1. NiAl [Pm-3m], free-standing 1.07 nm thick (111) film, 13 atomic layers, both faces Al-terminated, with 7.1 F atoms/nm² adsorbed in an ordered layer on the top face, 300 K, current along [10-1]: r2SCAN (remark: not checked against measurements) ballistic conductance per unit width for a Fermi level shift of -0.2 eV 10.5 G₀/nm, ballistic conductance per unit width for a Fermi level shift of -0.1 eV 8.76 G₀/nm, ballistic conductance per unit width for a Fermi level shift of +0.1 eV 10.2 G₀/nm, ballistic conductance per unit width for a Fermi level shift of +0.2 eV 9.61 G₀/nm
2. orthorhombic NiSi [Pnma, orthorhombic], free-standing (001) nanofilm (thickness 0.84 nm), 12 atomic layers thick, terminated on each side by Si 0.59 Å above the next Ni plane before relaxation, ordered top-side O adsorption at 5.9×10¹⁴ atoms/cm², [100] transport at 300 K: r2SCAN (remark: not checked against measurements) ballistic conductance per unit width for a Fermi level shift of -0.2 eV 4.13 G₀/nm, ballistic conductance per unit width for a Fermi level shift of -0.1 eV 4.47 G₀/nm, ballistic conductance per unit width for a Fermi level shift of +0.1 eV 5.02 G₀/nm, ballistic conductance per unit width for a Fermi level shift of +0.2 eV 5.26 G₀/nm